chlorinated m-HfO$_2$($\bar{1}$11) with 2.3 on-top Cl and 6.9 bridge-site Cl per nm², recoil ejection of HfCl from the surface, kick along the outward normal to the group HfCl as a whole with ligands that it shared with its neighbours, which has 4 Hf-O, 2 Hf-Cl and 2 Cl-Hf bonds to the surface and whose Hf lies 2.16 Å below the highest atom, 1.31 nm² cell at 0 K, one trajectory after a recoil of 22.87 eV, the departing fragment being the kicked atoms with any ligands that hung on them, less any that have broken away by r²SCAN molecular dynamics (remark: may be off, as the trajectory didn't conserve energy well) -> magnetic moment within the departing fragment's atomic spheres (at 13.06 fs) 0.00 μB, magnetic moment within the departing fragment's atomic spheres (at 23.65 fs) 0.00 μB, magnetic moment within the departing fragment's atomic spheres (at 37.15 fs) 0.00 μB, magnetic moment within the departing fragment's atomic spheres (at 51.36 fs) 0.00 μB, magnetic moment within the departing fragment's atomic spheres (at 65.86 fs) 0.00 μB, magnetic moment within the departing fragment's atomic spheres (at 85.14 fs) 0.00 μB
($\bar{1}$11) surface of monoclinic ZrO$_2$, originally clean, then Cl-substituted (O replaced by 2 Cl, 3.0 per nm²), recoil ejection of ZrCl from the surface, kick along the outward normal to the group ZrCl as a whole with ligands that it shared with its neighbours, which has 4 Zr-O, 1 Zr-Cl and 1 Cl-Zr bonds to the surface and whose Zr lies 2.35 Å below the highest atom, 1.33 nm² cell at 0 K, one trajectory after a recoil of 21.91 eV, the departing fragment being the kicked atoms with any ligands that hung on them, less any that have broken away by r²SCAN molecular dynamics -> magnetic moment within the departing fragment's atomic spheres (at 89.89 fs) 0.00 μB, magnetic moment within the departing fragment's atomic spheres (at 112.39 fs) 0.00 μB, magnetic moment within the departing fragment's atomic spheres (at 136.26 fs) 0.00 μB, magnetic moment within the departing fragment's atomic spheres (at 173.95 fs) 0.00 μB, magnetic moment within the departing fragment's atomic spheres (at 224.61 fs) 0.00 μB, magnetic moment within the departing fragment's atomic spheres (at 302.43 fs) 0.09 μB
O/Ru(0001) at a coverage of 1.3 atoms/nm², recoil ejection of RuO from the surface, kick along the outward normal to the group RuO as a whole with ligands that it shared with its neighbours, which has 9 Ru-Ru and 2 O-Ru bonds to the surface and whose Ru lies 1.09 Å below the highest atom, 0.76 nm² cell at 0 K, one trajectory after a recoil of 10.3 eV, the departing fragment being the kicked atoms with any ligands that hung on them, less any that have broken away by r²SCAN molecular dynamics -> magnetic moment within the departing fragment's atomic spheres (at 167.72 fs) 3.32 μB
rearranged form of amorphous InGaZnO4 with OH, then modified (OH replaced by Cl: 3.4 per nm²), recoil ejection of Zn from the surface, kick along the outward normal to the Zn atom, which has 3 Zn-O and 1 Zn-Cl bonds to the surface and lies 1.79 Å below the highest atom, 1.16 nm² cell at 0 K, one trajectory after a recoil of 14.59 eV, the departing fragment being the kicked atoms with any ligands that hung on them, less any that have broken away by r²SCAN molecular dynamics (remark: a learned potential made the glass) -> magnetic moment within the departing fragment's atomic spheres (at 8.22 fs) 0.00 μB, magnetic moment within the departing fragment's atomic spheres (at 16.91 fs) 0.00 μB, magnetic moment within the departing fragment's atomic spheres (at 24.41 fs) 0.00 μB, magnetic moment within the departing fragment's atomic spheres (at 33.41 fs) 0.00 μB, magnetic moment within the departing fragment's atomic spheres (at 43.91 fs) 0.00 μB, magnetic moment within the departing fragment's atomic spheres (at 54.41 fs) 0.00 μB
initially clean α-Al$_2$O$_3$(0001) after substitution of O by 2 F (7.3 nm⁻²), recoil ejection of AlF from the surface, kick along the outward normal to the group AlF as a whole, which has 1 Al-O and 2 Al-F bonds to the surface and whose Al lies 0.88 Å below the highest atom, 1.37 nm² cell at 0 K, one trajectory after a recoil of 8.51 eV, the departing fragment being the kicked atoms with any ligands that hung on them, less any that have broken away by r²SCAN molecular dynamics -> magnetic moment within the departing fragment's atomic spheres (at 8.84 fs) 0.00 μB, magnetic moment within the departing fragment's atomic spheres (at 19.64 fs) 0.00 μB, magnetic moment within the departing fragment's atomic spheres (at 33.35 fs) 0.00 μB, magnetic moment within the departing fragment's atomic spheres (at 54.24 fs) 0.00 μB, magnetic moment within the departing fragment's atomic spheres (at 77.17 fs) 0.00 μB, magnetic moment within the departing fragment's atomic spheres (at 112.55 fs) 0.00 μB